aqueous half-reaction [RuOF4(H2O)] + 2 H⁺ + 2 e⁻ ⇌ [RuF4(H2O)2] by PBE0-D3(BJ)/SMD//B3LYP-D4 with 12 explicit outer waters (remark: the method's mean absolute error on like measurements is 0.19 V; spin-contaminated) → standard reduction potential E° versus the standard hydrogen electrode 1.92 V
aqueous half-reaction [Ru(OH)(H2O)5]²⁺ + H⁺ + e⁻ ⇌ [Ru(H2O)6]²⁺ by PBE0-D3(BJ)/SMD//B3LYP-D4 with 12 explicit outer waters (remark: the method's mean absolute error on like measurements is 0.19 V; a structure keeps a stray imaginary mode) → standard reduction potential E° versus the standard hydrogen electrode 0.06 V
the aqueous half-reaction [Cu(C3H10N2)(H2O)3]²⁺ + e⁻ ⇌ [Cu(C3H10N2)(H2O)]⁺ + 2 H2O, ligand, in any protonation state: 1,3-diaminopropane by ωB97M-V/SMD//B3LYP-D4 with 12 explicit outer waters (remark: the method's mean absolute error on like measurements is 0.19 V) → standard reduction potential E° versus the standard hydrogen electrode -0.16 V
aqueous half-reaction [Sb(OH)4(H2O)2]⁺ + 2 H⁺ + 2 e⁻ ⇌ [Sb(OH)2(H2O)2]⁺ + 2 H2O by DLPNO-CCSD(T)/CBS//B3LYP-D4 plus ωB97M-V/SMD solvation with no outer waters (remark: the same calculation in ωB97M-V/SMD missed its lab check; the method's mean absolute error on like measurements is 0.29 V) → standard reduction potential E° versus the standard hydrogen electrode 0.82 V
aqueous half-reaction [Au(C2O4)(OH)(H2O)] + 2 e⁻ ⇌ [Au(C2O4)(OH)]²⁻ + H2O, ligand, in any protonation state: oxalate by ωB97M-V/SMD//B3LYP-D4 with 12 explicit outer waters plus a DLPNO-CCSD(T) correction found without them (remark: the method's mean absolute error on like measurements is 0.09 V) → standard reduction potential E° versus the standard hydrogen electrode 0.83 V
the aqueous half-reaction [CrO3F]⁻ + 2 H2O + 3 H⁺ + 3 e⁻ ⇌ [CrF(OH)3(H2O)2]⁻ by PBE0-D3(BJ)/SMD//B3LYP-D4 with no outer waters (remark: the same calculation in ωB97M-V/SMD missed its lab check; the method's mean absolute error on like measurements is 0.38 V) → standard reduction potential E° versus the standard hydrogen electrode 0.96 V
aqueous half-reaction [VOF2(OH)(H2O)2] + e⁻ ⇌ [VOF2(OH)(H2O)]⁻ + H2O by ωB97M-V/C-PCM//B3LYP-D4 with no outer waters and a literature proton hydration energy (remark: the same calculation in ωB97M-V/SMD missed its lab check) → standard reduction potential E° versus the standard hydrogen electrode 0.92 V
aqueous half-reaction [Fe(C2H7O7P2)(OH)(H2O)4]⁺ + e⁻ ⇌ [Fe(C2H6O7P2)(H2O)4] + H2O, ligand, in any protonation state: 1-hydroxyethane-1,1-diphosphonate by ωB97M-V/C-PCM//B3LYP-D4 with no outer waters and a literature proton hydration energy (remark: the same calculation in ωB97M-V/SMD missed its lab check) → standard reduction potential E° versus the standard hydrogen electrode 1.67 V
half-reaction [Au(OH)2(H2O)2]⁺(aq) + 2 e⁻ → [Au(OH)2]⁻(aq) + 2 H2O by PBE0-D3(BJ)/SMD//B3LYP-D4 with no outer waters and a literature proton hydration energy (remark: the same calculation in ωB97M-V/SMD missed its lab check; the method's mean absolute error on like measurements is 0.38 V) → standard reduction potential E° versus the standard hydrogen electrode 1.11 V
the aqueous half-reaction [MoO3(OH)]⁻ + H2O + H⁺ + e⁻ ⇌ [MoO(OH)4]⁻ by LC-ωPBE-D3(BJ)/SMD//B3LYP-D4 with no outer waters (remark: the same calculation in ωB97M-V/SMD missed its lab check; the method's mean absolute error on like measurements is 0.44 V) → standard reduction potential E° versus the standard hydrogen electrode 0.00 V
coupled transfer of 2 e⁻ and 2 H⁺ to the [Sb(OH)6]⁻ anion in water to form [Sb(OH)4]⁻ plus 2 H2O by r²SCAN-D4/SMD//B3LYP-D4 with 12 explicit outer waters (remark: the method's mean absolute error on like measurements is 0.30 V) → standard reduction potential E° versus the standard hydrogen electrode 0.23 V
aqueous half-reaction [Cu(C2H4NO2)(H2O)4]⁺ + e⁻ ⇌ [Cu(C2H4NO2)(H2O)] + 3 H2O, ligand, in any protonation state: glycinate by ωB97M-V/SMD//B3LYP-D4 with 12 explicit outer waters (remark: the method's mean absolute error on like measurements is 0.19 V) → standard reduction potential E° versus the standard hydrogen electrode -0.09 V
aqueous half-reaction [VO2Cl(OH)]⁻ + H2O + e⁻ ⇌ [VOCl(OH)3]²⁻ by ωB97M-V/C-PCM//B3LYP-D4 with no outer waters and a literature proton hydration energy (remark: the same calculation in ωB97M-V/SMD missed its lab check) → standard reduction potential E° versus the standard hydrogen electrode -0.18 V
the aqueous half-reaction [MoO2(H2O)4]²⁺ + e⁻ ⇌ [MoO(OH)2(H2O)3]⁺ by LC-ωPBE-D3(BJ)/SMD//B3LYP-D4 with no outer waters and a literature proton hydration energy (remark: the same calculation in ωB97M-V/SMD missed its lab check; the method's mean absolute error on like measurements is 0.44 V) → standard reduction potential E° versus the standard hydrogen electrode 1.11 V
aqueous half-reaction [RuO2F(OH)(H2O)] + H2O + 2 H⁺ + 2 e⁻ ⇌ [RuF(OH)3(H2O)2] by ωB97M-V/SMD//B3LYP-D4 with 12 explicit outer waters (remark: the method's mean absolute error on like measurements is 0.19 V) → standard reduction potential E° versus the standard hydrogen electrode 1.52 V
aqueous half-reaction [MoO2F2(OH)]⁻ + H⁺ + e⁻ ⇌ [MoOF2(OH)2]⁻ by LC-ωPBE-D3(BJ)/SMD//B3LYP-D4 with no outer waters (remark: the same calculation in ωB97M-V/SMD missed its lab check; the method's mean absolute error on like measurements is 0.44 V) → standard reduction potential E° versus the standard hydrogen electrode 0.42 V